Simulation summary

compound  space group  case  theory  energy given off on taking up N2 by the RPA [eV per molecule]
CoMnAs  P4/nmm  reaction: uptake_N2  the RPA on a reaction (on r²SCAN's orbitals)  0.75